When the reaction Si-H + HBr → Si-Br + H2 of one molecule with one Si-H bond in hydrogenated a-SiC containing 42 atom % H (Si$_{40}$C$_{44}$H$_{60}$ supercell) (at one 1.49 Å bond picked as typical, with the attacked Si bonded to 2 H and 2 C, and the leaving H to 1 Si) is calculated with transition-state theory on r2SCAN+rVV10 (remark: not checked against measurements; the glass is a bond-switching model; no tunnelling or back reaction), the log₁₀(k$_0$/s⁻¹) at 900 °C, with the zero-point term absorbed into the prefactor k$_0$ is 13.0.
We ran HSE06 on substitutional boron on the arsenic site in monoclinic As$_2$Se$_3$ (on the 4e site with 3 Se neighbours at a mean 2.42 Å) (remark: a charge may not be stable; a lower state may be missing) and found that its E$_c$ − ε(0/2−) is 0.00 eV.